DFT results

| compound | space group | case | method | remark | result |
|---|---|---|---|---|---|
| 4H-SiC(11-20) dosed from the pristine state to 11.2 adsorbed HCl per nm² | - | 1.07 nm² slab cell | r²SCAN+rVV10 | a rebuilt layer, which a real surface needn't reach; from a provisional projection | mean ICOHP of the intact back bonds to Si before the modification (surface C bonded to 1 H of the added atoms) -8.21 eV; mean ICOHP of the intact back bonds to Si after the modification (surface C bonded to 1 H of the added atoms) -7.36 eV |
| Hf diffusion along the Σ11 (113)[1-10] symmetric tilt grain boundary in fcc Ir | - | - | r2SCAN | this method missed its lab check | energy of the substitutional Hf above the most stable state of Hf there 0.00 eV; energy of the pair of substitutional Hf and a vacancy on Ir sites above the most stable state of Hf there 0.79 eV |
| hydroxylated monoclinic HfO2 (-111) facet with 2.3 terminal OH and 2.3 μ-OH groups per nm² | - | C atom (bonded to 3 H and N) of intact adsorbed HNEtMe, at a coverage of 0.76/nm² | r²SCAN ΔSCF on r²SCAN+rVV10 geometries | not checked against measurements | core-level C 1s binding-energy shift (relative to C bonded to 3 H and N in gaseous HNEtMe) -0.74 eV; initial-state part of the C 1s shift (relative to C bonded to 3 H and N in gaseous HNEtMe) 0.58 eV; final-state (screening) part of the C 1s shift (relative to C bonded to 3 H and N in gaseous HNEtMe) -1.32 eV |
| H–Ge(100)(2×1) with one Ge–H bond per dimer atom | - | Ti atom (in C6H18N3Ti; bonded to 3 N, and to Ge of the surface) of the adsorbed product of the step Ge-H* + Ti(NMe2)4 → Ge-Ti(NMe2)3* + HNMe2, at a coverage of 0.78/nm² | PBEsol ΔSCF on r²SCAN+rVV10 geometries | not checked against measurements; the product may have lower forms; less sure, as electrons probably drifted into a level that the hole pulls down; less sure for a transition metal in a compound | core-level Ti 2p3/2 binding-energy shift (relative to Ti bonded to 4 N in gaseous Ti(NMe2)4) -0.40 eV |
| HCOOH* → HCO* + OH* on rhodium(211) with a preadsorbed acac layer of 1.7 acac per nm² | - | 1.78 nm² cell, acac: acetylacetonate | harmonic transition-state theory on optB88-vdW//rev-vdW-DF2 | the same calculation in rev-vdW-DF2 missed its lab check on clean surfaces' barriers; any barrier to entering the layer is left out | log10 of the reaction probability per collision from the gas (300 °C, if the layer doesn't block it) -0.2 |
| a-SiO2-coated a-InGaZnO4 | - | O atom (bonded to 1 O at 1.45 Å and 2 Ga at 2.00 to 2.15 Å; 3.5 Å from the defect's centre; 5.2 Å into the amorphous InGaZnO4 from the interface) at a Ga vacancy with added 2 H (charge +1; 2.1 Å into the amorphous InGaZnO4 from the interface) in a stack | HSE06 | one small model of the interface; includes a wider rearrangement of the stack; an unsure alignment; atoms move off their sites | intrinsic-atomic-orbital (IAO) charge of O (ground state) -0.39 e |
| the reaction 7 Al(CH3CH(CH2)CH3)3(g) + 2 Ni(CH2CHCH2)Cp(g) → Ni2Al3(s) + 2 Al(CH3CH(CH2)CH3)2(CH2CHCH2)(g) + 2 AlCp(g) + 17 CH3C(CH2)CH3(g) + 17/2 H2(g) | - | - | rev-vdW-DF2 | this method missed its lab check, putting depositions too far uphill | electronic reaction energy 9.02 eV; reaction free energy with each gas at 1 bar (200 °C) -7.78 eV; reaction free energy with each gas at 1 bar (300 °C) -10.77 eV; reaction free energy with each gas at 1 bar (400 °C) -13.76 eV |
| O_i near the a-Al2O3/a-SiO2 interface | - | 0.3 Å into the amorphous SiO2 from interface 2, bonded to 1 Al + 1 O + 1 Si at charge 0, bonded to 3 Al at charge -2 | HSE06 | one site in one model; a metastable level; its depth differs with its charge; this method missed its lab check; includes rebonding | mass-weighted displacement ΔQ between the charge states (0/-1) 12.4 amu^½ Å |
| beta-trisilicon tetranitride | - | P substituting for Si complexed with a N vacancy, N site, CN = 3 (Si), d_avg = 1.74 Å, M = 1 μB (q = -1), 0 μB (q = -2) | DD-r²SCAN + one-dimensional multiphonon theory with HSE06 coupling | one charge is never the lowest (negative U); such values missed their lab check badly, and real capture can be far faster | direct multiphonon capture cross-section at 300 K (electron capture at charge -1) 6.6e-18 cm² |
| amorphous SiO2 surface carrying 4.1 × 10¹⁴ OH/cm² | - | band of the antisymmetric deformation of CH3 bonded to C (mixed with the bend of CH bonded to two C and Ru; 3 modes per cell) at the reacting site before the step O-H* + O-Ru(EtCp)* → (O)2Ru* + EtCpH (earlier: Ru(EtCp)(dmpd) binds at O-H and loses dmpd as Hdmpd; dmpd = 2,4-dimethylpentadienyl), 1.5 nm² per periodic cell | PBEsol | not checked against measurements; one small patch, and a learned potential made the glass; rough, from few k-points | infrared intensity (per cell, summed over both in-plane directions) 35 km/mol |
| pristine (0001) facet of α-phase Al2O3 | - | surface O atom (bonded to 3 Al, and to Ti of the adsorbate; level with the adsorbate-free surface's top heavy atom; O-Al 1.80 to 2.00 Å, O-adsorbate Ti 2.17 Å) beside intact adsorbed TiI4, at a coverage of 0.73/nm² | HSE06 ΔSCF on r²SCAN+rVV10 geometries | its lab check passed, but had no case like this; partly dissociated, with a bond stretched by over 18%; at best metastable, as a reacted form is lower | core-level O 1s binding energy (from the vacuum level of the adsorbate-free surface, calibrated to one measured line) 535.95 eV; core-level O 1s binding-energy shift (relative to the substrate's own line) 0.72 eV |
| indium monoarsenide | F-43m | stretched along [111] with all other stress components relaxed to a constant 4 GPa hydrostatic pressure, stress and strain in excess of their hydrostatic values | PBEsol | not checked against measurements | ideal tensile strength (first peak of the true stress) 15.1 GPa; engineering tensile strain at the peak stress 22.5 % |
| a 4-layer stack of GaSe in AbbA BccB CbbC BaaB stacking | - | sites lettered from the bottom, anions in capitals | HSE06 on r²SCAN+rVV10 geometries | not checked against measurements | theoretical band gap 2.13 eV |
| zirconium trialuminide | I4/mmm | C interstitial defect complexed with a Zr vacancy, D0_23 structure | PBEsol | not checked against measurements | formation energy relative to that of C's most stable site (extreme Al-rich limit, where a native defect costs no energy) 0.11 eV; formation energy relative to that of C's most stable site (extreme Zr-rich limit, where a native defect costs no energy) 2.71 eV; formation energy relative to that of C's most stable site (chemical potentials midway between their two extremes) 1.41 eV |
| adsorbate-free Al(111) surface | - | ordered monolayer of the thiol C6H5F9S (R-SH → RS* + ½ H2, R = 1H,1H,2H,2H-perfluorohexyl) | rev-vdW-DF2 | not checked against measurements; a thicker slab binds a little more weakly; a small difference, which magnifies errors | reaction energy per added molecule (on going from 2.42 to 2.90 per nm², negative if favourable) -1.9 eV; reaction energy per added molecule (on going from 2.90 to 3.63 per nm², negative if favourable) -1.9 eV |
| the reaction cyclo[C(CHCH2)CCCHCH]* → cyclo[C(CHCH)CCCHCH]* + H* on Al-terminated NiAl(100) | - | - | RPBE//rev-vdW-DF2 | - | activation barrier from the adsorbed reactant 0.51 eV |